First-principles data

Tl3AgPu2Se6 (space group C2/m) by r2SCAN+rVV10 → minimum plutonium–selenium bond distance d_min 2.83 angstrom, minimum silver–selenium bond distance d_min 2.85 angstrom, minimum thallium–selenium bond distance d_min 3.24 angstrom
Ag8 Au3 Pd1 (space group P2/m) by DFT (r2SCAN) → minimum Ag–Ag interatomic distance 2.85 angstrom, minimum Au–Au interatomic distance 2.86 angstrom, minimum palladium–silver bond distance d_min 2.86 angstrom, minimum palladium–gold bond distance d_min 2.89 angstrom
C20H18CdN8O10 (space group P-1) by r2SCAN+rVV10 → minimum cadmium–oxygen bond distance d_min 2.28 angstrom
Ba3 Ce1 O9 Sn2 (space group P-3m1) by DFT (r2SCAN) → minimum tin–oxygen bond distance d_min 2.05 angstrom, minimum cerium–oxygen bond distance d_min 2.21 angstrom, minimum barium–oxygen bond distance d_min 2.95 angstrom
Cu2 In2 Ti3 (space group Cmmm) by DFT (r2SCAN) → minimum Cu–Cu interatomic distance 2.43 angstrom, minimum copper–indium bond distance d_min 2.62 angstrom, minimum titanium–copper bond distance d_min 2.66 angstrom, minimum Ti–Ti interatomic distance 2.91 angstrom
Cs2TlCrI6 (space group Fm-3m) by r2SCAN+U+rVV10 → minimum chromium–iodine bond distance d_min 2.75 angstrom, minimum thallium–iodine bond distance d_min 3.23 angstrom, minimum cesium–iodine bond distance d_min 4.24 angstrom
Cu3 La1 Zn2 (space group P6/mmm) by DFT (r2SCAN) → minimum copper–zinc bond distance d_min 2.53 angstrom, minimum lanthanum–zinc bond distance d_min 3.08 angstrom
As2 La1 (space group I4_1/amd) by DFT (r2SCAN) → minimum As–As interatomic distance 2.51 angstrom, minimum lanthanum–arsenic bond distance d_min 3.08 angstrom
Li2PbIrCl8 (space group P2/m) by DFT (r2SCAN) → minimum iridium–chlorine bond distance d_min 2.34 angstrom, minimum lithium–chlorine bond distance d_min 2.52 angstrom, minimum lead–chlorine bond distance d_min 2.68 angstrom
H4 K2 Zn1 (space group Pnma) by DFT (r2SCAN) → minimum zinc–hydrogen bond distance d_min 1.63 angstrom, minimum potassium–hydrogen bond distance d_min 2.73 angstrom
Cu1 In3 Zr12 (space group P4/mmm) by DFT (r2SCAN) → minimum zirconium–copper bond distance d_min 3.03 angstrom, minimum Zr–Zr interatomic distance 3.03 angstrom, minimum zirconium–indium bond distance d_min 3.14 angstrom
Br8 Fe2 Mg1 Rb1 (space group P1) by r2SCAN+U+rVV10 → minimum iron–bromine bond distance d_min 2.32 angstrom, minimum magnesium–bromine bond distance d_min 2.57 angstrom, minimum rubidium–bromine bond distance d_min 3.68 angstrom
Bi1 Ru1 V1 (space group P4/nmm) by r2SCAN+rVV10 → minimum vanadium–ruthenium bond distance d_min 2.57 angstrom, minimum ruthenium–bismuth bond distance d_min 2.93 angstrom
Ac1 Al1 Ga1 H1 (space group P3m1) by DFT (r2SCAN) → minimum aluminum–hydrogen bond distance d_min 1.81 angstrom, minimum gallium–aluminum bond distance d_min 2.55 angstrom, minimum actinium–hydrogen bond distance d_min 2.59 angstrom
Hf5Ga2Bi (space group I4/mcm) by DFT (r2SCAN) → minimum hafnium–gallium bond distance d_min 2.79 angstrom, minimum hafnium–bismuth bond distance d_min 3.01 angstrom
F6 K2 Np1 (space group Immm) by DFT (r2SCAN) → minimum neptunium–fluorine bond distance d_min 2.20 angstrom, minimum potassium–fluorine bond distance d_min 2.66 angstrom
Mn2Pd8Zn (space group C2/m) by DFT (r2SCAN) → minimum palladium–zinc bond distance d_min 2.66 angstrom, minimum manganese–palladium bond distance d_min 2.67 angstrom
C13H14N2O3 (space group P2_1) by r2SCAN+rVV10 → minimum carbon–hydrogen bond distance d_min 1.08 angstrom, minimum carbon–oxygen bond distance d_min 1.20 angstrom, minimum carbon–nitrogen bond distance d_min 1.29 angstrom, minimum C–C interatomic distance 1.38 angstrom
Cu5 Mn2 O18 P4 (space group C2) by r2SCAN+U → minimum phosphorus–oxygen bond distance d_min 1.51 angstrom, minimum manganese–oxygen bond distance d_min 1.86 angstrom, minimum copper–oxygen bond distance d_min 1.88 angstrom
Ba2SrMg (space group P4mm) by DFT (r2SCAN) → minimum strontium–magnesium bond distance d_min 3.63 angstrom, minimum barium–magnesium bond distance d_min 3.77 angstrom, minimum Ba–Ba interatomic distance 4.36 angstrom
Cu1 O3 V1 (space group Im-3) by DFT (r2SCAN) → minimum vanadium–oxygen bond distance d_min 1.90 angstrom, minimum copper–oxygen bond distance d_min 1.95 angstrom
K2 N4 W1 Zr1 (space group I-4) by DFT (r2SCAN) → minimum tungsten–nitrogen bond distance d_min 1.86 angstrom, minimum zirconium–nitrogen bond distance d_min 2.05 angstrom, minimum potassium–nitrogen bond distance d_min 2.84 angstrom
Ag2 Sc13 (space group P-1) by DFT (r2SCAN) → minimum scandium–silver bond distance d_min 2.83 angstrom, minimum Sc–Sc interatomic distance 3.04 angstrom
Ba2 La1 O6 Ru1 (space group R-3) by DFT (r2SCAN) → minimum ruthenium–oxygen bond distance d_min 1.96 angstrom, minimum lanthanum–oxygen bond distance d_min 2.36 angstrom, minimum barium–oxygen bond distance d_min 2.78 angstrom
Ho4IrIn (space group F-43m) by DFT (r2SCAN) → minimum holmium–iridium bond distance d_min 2.78 angstrom, minimum In–In interatomic distance 3.18 angstrom, minimum holmium–indium bond distance d_min 3.21 angstrom
TlIn2Br3 (space group P21/m) by r2SCAN+rVV10 → minimum indium–bromine bond distance d_min 2.90 angstrom, minimum thallium–bromine bond distance d_min 3.18 angstrom
Eu1 F6 La1 Na1 (space group P3) by DFT (r2SCAN) → minimum sodium–fluorine bond distance d_min 2.34 angstrom, minimum lanthanum–fluorine bond distance d_min 2.41 angstrom, minimum europium–fluorine bond distance d_min 2.48 angstrom
C12H12GdNaO12 (space group C2221) by r2SCAN+rVV10 → minimum hydrogen–oxygen bond distance d_min 0.97 angstrom, minimum hydrogen–carbon bond distance d_min 1.08 angstrom, minimum carbon–oxygen bond distance d_min 1.25 angstrom, minimum C–C interatomic distance 1.38 angstrom, minimum gadolinium–oxygen bond distance d_min 2.31 angstrom, minimum sodium–oxygen bond distance d_min 2.31 angstrom
Fe1 Ni6 V1 (space group P4/mmm) by DFT (r2SCAN) → minimum Ni–Ni interatomic distance 2.47 angstrom, minimum vanadium–nickel bond distance d_min 2.47 angstrom, minimum iron–nickel bond distance d_min 2.49 angstrom
Co1 Cu1 Mn1 Se3 (space group P2_1/m) by r2SCAN+rVV10 → minimum cobalt–selenium bond distance d_min 2.31 angstrom, minimum copper–selenium bond distance d_min 2.40 angstrom, minimum manganese–selenium bond distance d_min 2.45 angstrom
SrCaPtAu (space group Amm2) by DFT (r2SCAN) → minimum platinum–gold bond distance d_min 2.83 angstrom, minimum strontium–platinum bond distance d_min 3.08 angstrom, minimum calcium–platinum bond distance d_min 3.12 angstrom
Bi1 P5 (space group P2_1/m) by DFT (r2SCAN) → minimum P–P interatomic distance 2.17 angstrom, minimum bismuth–phosphorus bond distance d_min 2.82 angstrom